{"formula": "homogeneous gas reaction in which Rh(CH2CHCH2)(CO) oxidatively adds H2S to afford RhH(CH2CHCH2)(SH)(CO)", "xc": "ωB97X-D3(BJ)", "reaction entropy at 298 K and 1 bar [J/(mol K)]": -154.9, "zero-point contribution to the reaction enthalpy [kJ/mol]": 9.3}
{"formula": "α-AlF3", "case": "interstitial Mn", "xc": "DD-RSH-CAM", "remark": "a lower state may be missing; the carriers may be the host's own; a charge may not be stable; the guest may have taken a host atom's site; a further charge may be stable; this method missed its lab check", "highest stable charge [e]": 5}
{"formula": "N vacancy with added Cl near the Al2O3/Al0.25Ga0.75N(0001) interface", "case": "1.5 Å from the Al2O3/Ga-face Al0.25Ga0.75N(0001) interface (interface 1), on the Al0.25Ga0.75N side", "xc": "HISS", "remark": "one site in one model; a metastable level in HSE06; the same calculation in HSE06 missed its lab check", "transition level above valence band of Al0.25Ga0.75N (+2/+1) [eV]": 4.05, "transition level above valence band of Al0.25Ga0.75N (+1/0) [eV]": 3.89}
{"formula": "molybdenum substituted for ruthenium at the coincidence interface of RuAl(110) and oxygen-terminated alpha-quartz SiO2(0001)", "case": "on the most open Ru position, 1 solute per 1.26 nm², 10:6 surface-cell ratio, 0° in-plane rotation, SiO2 under 1.1% and -1% strain", "xc": "r²SCAN", "remark": "not checked against measurements; an idealized interface, with no sites tried inside the SiO2; the partner has distorted; may not be fully relaxed; the host has moments that may be an artifact; the interface was relaxed in a higher electronic state", "segregation energy from a substitutional site in bulk RuAl (negative if bound) [eV]": -0.91}
{"formula": "gas-phase proton-transfer reaction AlH(CH3)2 + CH3SH → AlH(CH3S)(CH3) + CH4", "xc": "ωB97X-D3(BJ)", "activation entropy at 298 K and 1 bar (from separated reactants, singlet path) [J/(mol K)]": -171.7, "zero-point contribution to the activation enthalpy (from separated reactants, singlet path) [kJ/mol]": 2.6}
{"formula": "(0001)-oriented hexagonal La2O3 with a hydroxylated surface (OH coverage: 10.0 nm⁻²)", "case": "band of the Mo-O stretch of O bonded to La and Mo (one mode per cell) at the reacting site after the step O-H* + MoO2Cl2 → O-MoO2Cl* + HCl, in-plane cell area of 1.2 nm²", "xc": "GGA-PBEsol", "remark": "not checked against measurements; one of several forms of this termination; the product may have lower forms; rough, from few k-points", "infrared intensity (per cell, summed over both in-plane directions) [km/mol]": 270}
{"formula": "amorphous InGaZnO_x (In/Ga/Zn molar ratio 1/4/1)", "case": "O atom (neighbours Zn at 1.88 Å (which has 4 O), Ga at 1.88 Å (4 O), Ga at 1.90 Å (5 O); 2.03 Å from the defect) at an O vacancy (charge +2; the missing O was bonded to 1 In, 2 Ga and 1 Zn; nearest metals Ga at 1.9 Å, Zn at 2.2 Å, In at 2.3 Å, Ga at 2.4 Å and Ga at 3.5 Å), spectrum broadened by 1 eV, photon energies calibrated using the experimental ZnO peak", "xc": "r2SCAN with a full core hole", "remark": "not checked against measurements; a learned potential made the glass; includes a lasting rearrangement of the glass", "peak cross-section of the O K-edge absorption (1st of 3 peaks) [Mb]": 1.28, "peak cross-section of the O K-edge absorption (2nd of 3 peaks) [Mb]": 0.74, "peak cross-section of the O K-edge absorption (3rd of 3 peaks) [Mb]": 0.54}
{"formula": "β-Si3N4(0001) (NH2: 6.0 nm⁻², NH: 6.0 nm⁻²)", "case": "etch step (*N)2(*NH)Si(OH) + H2O(g) + NH3(g) → (*N)2Si(OH)2···*NH2 + NH3(g) (H2O adding across the Si-N back bond (to *NH), with NH3 as the proton's relay), simulation cell of 1.50 nm²", "xc": "HSE06-D3(BJ)//r2SCAN+rVV10 with a CCSD(T) cluster correction", "remark": "r2SCAN+rVV10 missed its lab check on barriers; a higher saddle may lie on the way; a lower path may exist; the saddle covers only a later part of the step", "activation barrier (from the adsorbed state) [eV]": 2.81, "transition-state energy (relative to the separated reactants) [eV]": 1.96}
{"formula": "bare Si0.5Ge0.5(100), with buckled dimers (p(2×2))", "case": "I atom (bonded to Si, and to Si of the surface) of intact adsorbed SiH2I2, coverage 0.82 per nm²", "xc": "HSE06 ΔSCF on r2SCAN+rVV10 geometries", "remark": "not checked against measurements; one random arrangement of the alloy; at best metastable, as a reacted form is lower", "core-level I 3d5/2 binding-energy shift (relative to I bonded to Si in gaseous SiH2I2) [eV]": -0.77}
{"formula": "reaction Rh(acac)(cod)* → Rh(CH3C(O)CHC(CH2)O)(cod)* + H* on Rh(111) precovered with 5.1 O per nm²", "case": "1.57 nm² cell, acac: acetylacetonate, cod: 1,5-cyclooctadiene", "xc": "harmonic transition-state theory on RPBE//rev-vdW-DF2", "remark": "may be too fast, as any rise to the separated fragments isn't counted; the reactant is unbound in this method, so this means little", "log10 of the forward rate constant in s⁻¹ (200 °C)": 8.6, "log10 of the forward rate constant in s⁻¹ (300 °C)": 9.4, "log10 of the forward rate constant in s⁻¹ (400 °C)": 9.9}
{"formula": "Zn and Ti co-doped wurtzite AlN (16.7% and 16.7% of cation sites, respectively)", "case": "(0001) film, +2% biaxial strain, Al32Zn8Ti8N48 SQS cell, homogeneous polarization switching via the h-BN-like structure", "xc": "HSE06 on r2SCAN+rVV10 geometries", "remark": "not checked against measurements", "switching barrier [meV per formula unit]": 204.9}
{"formula": "Ir(hfac)(CO)2* → Ir(hfac)(CO)* + CO* on Ir(211) with 2.2 Si atoms nm⁻² preadsorbed", "case": "1.82 nm² cell, hfac: hexafluoroacetylacetonate", "xc": "RPBE//rev-vdW-DF2", "remark": "it binds differently on the clean surface", "energy of the transition state less that on the clean surface, both relative to the gas [eV]": 0.97}